Simulation summary

Calculations on gaseous RhHCl2⁺ (quartet, rearranged, cation of: dichlorohydridorhodium) with ωB97X-D3(BJ) yield a Hirshfeld charge on Rh of 0.69 e, a Hirshfeld charge on H of 0.20 e, a lowest net atomic charge on Cl from Hirshfeld population analysis of -0.01 e, a maximum Cl partial atomic charge (Hirshfeld) of 0.13 e, an unpaired spin population on rhodium from Hirshfeld analysis of 2.42 and an unpaired spin population on hydrogen from Hirshfeld analysis of 0.00.
With rev-vdW-DF2, we obtain for the reaction cyclo[CCCH2CHCHCHCH2CH]* + O* → cyclo[CCCH2CHCHCCH2CH]* + OH* on Rh(111) (remark: this method missed its lab check) an E_a relative to separately adsorbed reactants of 1.46 eV.
With optB88-vdW//PBE0-D3(BJ), we obtain for the gas-phase reaction CH2CHCHCHCCH → CH2CCHCHCCH + H a ΔH_rxn at 298 K of 382.5 kJ mol⁻¹.
With r2SCAN+rVV10, we obtain for a freestanding HfO₂ membrane with (100) faces and 6 cation layers, derived from the antipolar orthorhombic Pbca polymorph (indexed with a = 10.0 Å, b = 5.2 Å, c = 5.0 Å, 2 × (O → 2 F) per 26 Å² surface cell on each side) (remark: the same calculation in HSE06 missed its lab check; the k-mesh can miss a band edge) an ionization energy from the bulk VBM averaged over both surfaces of 7.89 eV.
Calculations on ruthenium in place of an titanium atom in amorphous Ti₄₂Si₈N₅₀ (site-averaged) with PBEsol on r2SCAN geometries (remark: not checked against measurements; a learned potential made the glass) yield a substitutional formation energy referenced to bulk Ru and bulk Ti of 2.78 eV.
With r2SCAN, we obtain for a freestanding 0.81-nm-diameter nanowire oriented along the [110] direction of ZrN (Fm3̄m, cubic) (14-atom Zr₇N₇ repeat unit) (remark: not checked against measurements; magnetic here, unlike the bulk, perhaps spuriously) an energy ΔE above the bulk crystalline phase (T = 0 K) of 0.913 eV atom⁻¹ and an excess energy normalized by the nominal surface area at 0 K of 2.47 J/m².
Calculations on dissociative electron capture by gaseous CoF₂(OH) to give CoF(OH) + F⁻ with r2SCAN-D4//ωB97X-D3(BJ) (remark: not checked against measurements) yield an E_th (thermochemical, 0 K) of 0.44 eV.
With HSE06 on r2SCAN+rVV10 geometries, we obtain for Pca2_1 ZrO₂:(Y,Ga) with 6.25% Y and 6.25% Ga on the cation sublattice and 3.12% charge-compensating V_O on the O sublattice (fully relaxed, one Zr₂₈Y₂Ga₂O₆₂ SQS, lowest unconstrained polarization switching pathway found for 32 f.u.) a calculated bandgap (at the transition state) of 4.87 eV.
With PBE0-D3(BJ)//ωB97X-D3(BJ), we obtain for the gas-phase dissociation Mo(NtBu)2Cl2 → Mo(NtBu)2Cl + Cl (remark: not checked against measurements) a bond dissociation energy D_0 of 4.21 eV.
With PBEsol on HSE06 geometries, we obtain for the model's 3 O atoms bonded to three In and one Zn in the amorphous InGaZn4O7 in a stack of non-crystalline HfO₂ layer over a non-crystalline InGaZn₄O₇ underlayer (remark: atoms' shifts narrowly missed their lab check; one small model of the interface) a mean initial-state O 1s core-level shift (CLS), referenced to the average BE inside the a-InGaZn₄O₇ of -0.09 eV, a lowest initial-state shift ΔE_B of the O 1s level relative to its mean in the interior of the amorphous InGaZn₄O₇ of -0.16 eV and an O 1s ΔBE_max (initial state, vs. a-InGaZn₄O₇ interior mean) of -0.06 eV.
With ωB97X-D3(BJ), we obtain for the gas-phase ligand-exchange reaction Rh(CH₂CHCH₂)₃ + Al(CH₃)₃ → Rh(CH₂CHCH₂)₂(CH₃) + Al(CH₂CHCH₂)(CH₃)₂ an entropy of activation at 298 K with respect to the free reactants (singlet channel, 1 bar standard state) of -215.2 J/(mol K) and a change in zero-point energy on going from the free reactants to the singlet transition state of 14.2 kJ mol⁻¹.
Calculations on the surface reaction C₆H₆(ads) + O(ads) → cyclo[CCHCHCHCHCH](ads) + OH(ads) on Mo(111) with rev-vdW-DF2 yield a d_TS(C-H), breaking bond of 1.44 Å, a transition-state H–O distance for the bond being formed of 1.22 Å, a modulus of the imaginary harmonic frequency of the transition structure on a rigid slab of 1286 1/cm, a transition-state net Bader charge of the adsorbate of -1.83 e and a ΔE_ZPE‡ for the forward reaction of -0.11 eV.
With r2SCAN-D4/SMD//B3LYP-D4 with 12 explicit outer waters, we obtain for the solution equilibrium F^- + [MnF₅(H₂O)]^2- <=> [MnF₆]^3- + H₂O with water as the solvent (remark: the same calculation in ωB97M-V/SMD missed its lab check; the method's mean absolute error on like measurements is 1.9 log units) a common logarithm of the equilibrium binding constant at 25 °C of -5.3.
With r2SCAN on r2SCAN+rVV10 geometries, we obtain for intact adsorbed Mo(CO)6 on hydroxylated (1̄11) surface of monoclinic ZrO₂ with 4.5 bridging OH groups per nm² (surface coverage 0.75 nm⁻²) an adsorbate-induced vacuum level shift relative to the adsorbate-free surface of -0.23 eV.
Calculations on water-induced Ge–H bond scission in the GeH(GeH₃)₂–H cluster model of Ge in aqueous media (1 further explicit water, in pure water, direct path with no adduct) with ωB97M-V/C-PCM//B3LYP-D4 (remark: this method missed its lab check; the change with temperature is unreliable; ωB97M-V's barriers for Ge and SiGe are far above those from measured etch rates) yield a decadic logarithm of the Eyring–Polanyi rate per bond in s⁻¹ at 80 °C in neat water of -20.0 and a decadic logarithm of the Eyring–Polanyi rate per bond in s⁻¹ at 160 °C in neat water of -15.2.
Calculations on near-interface oxygen vacancy in a-Hf₀.₅Zr₀.₅O₂/a-SiO₂ (at a depth of 2.7 Å in amorphous Hf₀.₅Zr₀.₅O₂ from interface 1, with 2 Hf and 1 Zr nearest neighbors, E_F = E_VBM of a-Hf₀.₅Zr₀.₅O₂, relative to molecular O₂) with HISS (remark: one site in one model; includes a wider rearrangement of the stack; not converged with the cell's size; not checked against measurements) yield an E_f (q = +1) of 1.90 eV.
With optB88-vdW//rev-vdW-DF2, we obtain for SiClF₃* -> SiF₃* + Cl* on RhSi(011) with the MnP structure, Si-terminated, in the b < a < c setting (remark: not checked against measurements) a ΔE of reaction with adsorbates at infinite separation of -1.19 eV.
Calculations on the H₂O + Cl → HCl + OH reaction with all species adsorbed on Al/Rh-terminated RhAl(110) with r2SCAN+rVV10//rev-vdW-DF2 (remark: not checked against measurements) yield a ΔE of reaction with adsorbates at infinite separation of 1.00 eV.
Calculations on the reaction CHCHCHCCH* → CHCHCH* + CHC* on Si-terminated IrSi(011) (axes b < a < c) with harmonic transition-state theory on rev-vdW-DF2 (remark: this method missed its lab check on barriers) yield a log10 k_fwd (s⁻¹) at 200 °C of 0.2, a log10 k_fwd (s⁻¹) at 300 °C of 2.6, a log10 k_fwd (s⁻¹) at 400 °C of 4.2 and a log10 of the site-normalized backward rate constant in s⁻¹ at unit coverages, 300 °C of 5.4.
Calculations on the gas-phase EI fragmentation pathway SiHF₂I + e⁻ → SiHF₂ + I⁺ + 2e⁻ with r2SCAN-D4//ωB97X-D3(BJ) (remark: not checked against measurements) yield an E_th (thermochemical, 0 K) of 13.66 eV.
Calculations on the reaction Zr(NMe2)4 → Zr(NMe2)3* + NMe2* (Zr(NMe2)4 = tetrakis(dimethylamido)zirconium) at a full inhibitor layer of acetylacetone (enol) (bound by Hacac → C5H7O2* + ½ H2; 2.7 per nm²) on pristine W(110) (slab cell with a surface area of 1.48 nm²) with optB88-vdW//r2SCAN+rVV10 (remark: not checked against measurements; the inhibitors move aside, over an unknown barrier) yield a reaction energy from the separated reactants to the adsorbed products of 1.23 eV.
Calculations on the reaction Co(acac)2(g) + Si2H6(g) → CoSi2(s) + CH3CHCHC(CH3)O(g) + CH3CCH(g) + HCHO(g) + CO(g) + 2 H2(g) + H2O(g) (acac: acetylacetonate) with ωB97M(2) with measured sublimation enthalpies and rev-vdW-DF2's formation energy of the solid (remark: the same calculation in ωB97M-V missed its lab check) yield a ΔH_rxn(298 K) of 1.63 eV.
Calculations on an isolated pair of neutral Ne and Cs atoms (lowest electronic state found, spin-unrestricted) with scalar-relativistic r2SCAN yield a ⟨S^2⟩ at 0.2 Å separation of 0.75, a ⟨S^2⟩ at 0.25 Å separation of 0.75, a ⟨S^2⟩ at 0.3 Å separation of 0.75, a ⟨S^2⟩ at 0.4 Å separation of 3.75, a ⟨S^2⟩ at 0.45 Å separation of 3.76 and a ⟨S^2⟩ at 0.5 Å separation of 3.77.
With r2SCAN, we obtain for the Al vacancy on the Lu-terminated (100) surface of C15 Al₂Lu (unreconstructed surface, lowest-energy termination) (remark: not checked against measurements; its lowest form is Lu vacancy plus Lu on Al's site; uses lower magnetic states in which it wasn't relaxed; this ideal face wouldn't be stable in equilibrium) a Vineyard attempt frequency (along the faster of two perpendicular surface axes) of 21 THz and a magnitude of the saddle's imaginary frequency (along the faster of two perpendicular surface axes) of 3.7 THz.
Calculations on Al-terminated C2/m CuAl(001) with one adsorbed Cl atom per cell (cut with its top layer 0.22 Å above the next (Al) layer, termination variant 1, 146 Å² surface cell, cell with β = 125°) with PBEsol + Boltzmann transport (remark: the same calculation in r2SCAN missed its lab check on pure metals; the bare face reconstructs in this cell) yield a diffuse scattering fraction 1 - p (0 for specular scattering) of 0.582, a dρ/d(1/t) per surface in the thick-film limit, averaged over transport directions of 13.50 μΩ cm nm, an excess resistivity × film thickness per surface, thick-film limit, for current flow along [010] of 9.82 μΩ cm nm, an excess resistivity × film thickness per surface, thick-film limit, for current flow along [100] of 17.16 μΩ cm nm, a defect cross-section for diffuse scattering of 3.5 Å² and a surface-defect resistivity increase times thickness, referred to the clean surface, per 1 nm⁻² of defects of 0.81 μΩ cm nm.
With HISS, we obtain for interstitially incorporated C close to where the SiO₂ film meets the 4H-SiC(11̄00) substrate (a-SiO₂, distance to interface 1 = 5.7 Å, q = +2: bonds to 1 O + 1 Si, q = -2: bonds to 1 O + 2 Si) (remark: one site in one model; one charge is only metastable; includes a wider rearrangement of the stack; the defect moves or rebonds away from this site; the same calculation in HSE06 missed its lab check) a position of the -1/-2 charge transition level relative to the valence-band maximum of 4H-SiC of 4.96 eV.
Calculations on the electron-induced heterolytic dissociation Zn(SiCl₃)Cl → ZnCl⁻ + SiCl₃⁺ in the gas phase with r2SCAN-D4//ωB97X-D3(BJ) (remark: not checked against measurements) yield an E_th (thermochemical, 0 K) of 8.81 eV.
With LAK on r2SCAN geometries, we obtain for an O atom (bonded to 1 In and 2 Ga; 3.35 Å from the defect) at interstitial H (charge +1; as a hydroxyl; nearest metals Ga at 2.4 Å, Ga at 2.5 Å, In at 2.5 Å, In at 2.6 Å and Zn at 3.3 Å) in InGaZnO₄ in the amorphous phase (remark: such values missed their lab check; a learned potential made the glass) a ¹⁷O quadrupole coupling constant (C_Q) of 4.76 MHz.
Calculations on a single N-for-O substitution in an amorphous oxide with cation composition In:Ga:Zn = 2:3:1 (at the oxygen site bound to gallium at 1.84 and 1.87 Å and to indium at 2.07 Å before defect formation) with DD-PBE0 (remark: a learned potential made the glass; not checked against measurements, and a related check on crystals missed; one site in one model) yield an E_CBM - E(1+/1-) of 1.82 eV and an E(1+/1-) - E_VBM of 1.88 eV.
With ωB97X-D3(BJ), we obtain for the reactant-complex minimum on the gas-phase potential energy surface for the oxidative addition Ru(CO)₃ + NH₃ → RuH(NH₂)(CO)₃ (in the singlet electronic state) a r_N–H (bond cleaved in the reaction) of 1.02 Å, a Mayer bond index of the N-H bond that the reaction cleaves of 0.97, a Ru–N separation for the bond created by the reaction of 2.20 Å, a Ru-N Mayer bond order (bond formed by the reaction) of 0.31, a Ru–H separation for the bond created by the reaction of 2.70 Å and a Ru-H Mayer bond order (bond formed by the reaction) of 0.00.
Calculations on gaseous WSCl4 (name: tetrachlorosulfidotungsten) with binary-encounter-Bethe (BEB) theory on Hartree-Fock orbitals with an ωB97M-V threshold (remark: not checked against measurements; Hartree-Fock's electronic state may differ from DFT's) yield a ⟨σ_ion v⟩ for Maxwellian electrons at kT_e = 2 eV of 3.1e-16 m³/s, a ⟨σ_ion v⟩ for Maxwellian electrons at kT_e = 3 eV of 3.1e-15 m³/s, a ⟨σ_ion v⟩ for Maxwellian electrons at kT_e = 5 eV of 2.3e-14 m³/s and a ⟨σ_ion v⟩ for Maxwellian electrons at kT_e = 10 eV of 1.3e-13 m³/s.
With scalar-relativistic LDA, we obtain for a pair of neutral Cd and Sn atoms in vacuum (lowest unrestricted SCF solution located) (remark: unlike r2SCAN's) a number of spin-up minus spin-down electrons with the atoms 0.5 Å apart of 2.